Calculations on wz-GaN:Be,Zr with 4.17% Be and 4.17% Zr as percentages of all cation sites (stress-free, one quasi-random Ga44Be2Zr2N48 cell, uniform polarization reversal through the layered hexagonal structure) with PBEsol (remark: not checked against measurements) yield a switching barrier of 407.4 meV per formula unit, an energy of the reversed state relative to the start, with the dopants left in place of -1.3 meV per formula unit and a spontaneous polarization (half the charge switched along c) of 132.5 μC/cm².

Calculations on Pca2₁ Hf₀.₅Zr₀.₅O₂ with Sc on 9.38% and P on 9.38% of the cation sites (stress-free, one quasi-random Hf13Zr13Sc3P3O64 cell, lowest unconstrained path found for polarization reversal in 32 formula units) with r2SCAN (remark: not checked against measurements; may be too low) yield a switching barrier of 68.4 meV per formula unit.

With r²SCAN+rVV10, we obtain for polar orthorhombic Hf₀.₅Zr₀.₅O₂ (space group Pca2₁) ((101) film at -1% biaxial strain, one quasi-random Hf16Zr16O64 cell, uniform polarization reversal with oxygen crossing the cation planes, through Pbcm) (remark: not checked against measurements) a switching barrier of 139.9 meV per formula unit, a spontaneous polarization (half the charge switched along c) of 66.3 μC/cm² and a spontaneous polarization (normal to the film) of 48.2 μC/cm².

With LDA, we obtain for Pca21 HfO₂ with Se replacing 3.12% of the anions (stress-free, Hf32O62Se2 cell, uniform polarization reversal through the tetragonal structure) (remark: not checked against measurements; the tetragonal structure is distorted) a switching barrier of 110.0 meV per formula unit, an energy of the reversed state relative to the start, with the dopants left in place of 0.0 meV per formula unit and a spontaneous polarization (half the charge switched along c) of 63.9 μC/cm².

With r2SCAN, we obtain for Si,C-codoped wurtzite Al₀.₇₅Sc₀.₂₅N with 2.08% of the cation sites occupied by Si and 2.08% of the anion sites by C (stress-free, one quasi-random Al35Sc12SiCN47 cell, lowest unconstrained path found for polarization reversal in 48 formula units) (remark: not checked against measurements) a switching barrier of 75.9 meV per formula unit.

Calculations on polar orthorhombic (Pca21) ZrO2 ((011) film at +3% biaxial strain, uniform polarization reversal with the polar and spacer layers swapping roles) with LDA (remark: not checked against measurements) yield a switching barrier of 44.6 meV per formula unit and a spontaneous polarization (half the charge switched along c) of 49.0 μC/cm².

With r2SCAN, we obtain for Hf₀.₅Zr₀.₅O₂:Mg (Pca2₁, 3.12% cation-site substitution, 1.56% of O sites vacant for charge balance) ((001) film at +1% biaxial strain, one quasi-random Zr16Hf15MgO63 cell, uniform polarization reversal with oxygen crossing the cation planes, through Pbcm) (remark: not checked against measurements) a switching barrier of 161.5 meV per formula unit, an energy of the reversed state relative to the start, with the dopants left in place of 0.6 meV per formula unit and a spontaneous polarization (half the charge switched along c) of 69.0 μC/cm².

With LDA, we obtain for wz-GaN:Be,Si with 8.33% Be and 8.33% Si as percentages of all cation sites (stress-free, one quasi-random Ga40Be4Si4N48 cell, lowest unconstrained path found for polarization reversal in 48 formula units) (remark: not checked against measurements) a switching barrier of 106.8 meV per formula unit.

Calculations on o-ZrO₂ (Pca2₁, polar) with 3.12% of O sites vacant and uncompensated ((111) film at +2% biaxial strain, Zr32O62 cell, uniform polarization reversal with the polar and spacer layers swapping roles) with r2SCAN (remark: not checked against measurements) yield a switching barrier of 29.3 meV per formula unit, an energy of the reversed state relative to the start, with the dopants left in place of 14.4 meV per formula unit and a spontaneous polarization (half the charge switched along c) of 46.0 μC/cm².

Calculations on wurtzite GaN with Mg on 16.7% of the cation sites and Si on 16.7% of the cation sites ((0001) film at +2% biaxial strain, one quasi-random Ga32Mg8Si8N48 cell, uniform polarization reversal through the layered hexagonal structure) with r2SCAN (remark: not checked against measurements) yield a switching barrier of 434.2 meV per formula unit, an energy of the reversed state relative to the start, with the dopants left in place of 3.2 meV per formula unit and a spontaneous polarization (half the charge switched along c) of 126.4 μC/cm².

Calculations on Pca2₁ ZrO₂ with Ba on 6.25% and Nb on 12.5% of the cation sites (stress-free, one quasi-random Zr26Nb4Ba2O64 cell, uniform polarization reversal with oxygen crossing the cation planes, through Pbcm) with r²SCAN+rVV10 (remark: not checked against measurements) yield a switching barrier of 75.2 meV per formula unit, an energy of the reversed state relative to the start, with the dopants left in place of 1.0 meV per formula unit and a spontaneous polarization (half the charge switched along c) of 63.1 μC/cm².

With r2SCAN, we obtain for Pca2₁ HfO₂ with Ca on 3.12% and Nb on 6.25% of the cation sites (stress-free, one quasi-random Hf29Nb2CaO64 cell, uniform polarization reversal with oxygen crossing the cation planes, through Pbcm) (remark: not checked against measurements) a switching barrier of 171.7 meV per formula unit, an energy of the reversed state relative to the start, with the dopants left in place of -0.8 meV per formula unit and a spontaneous polarization (half the charge switched along c) of 69.1 μC/cm².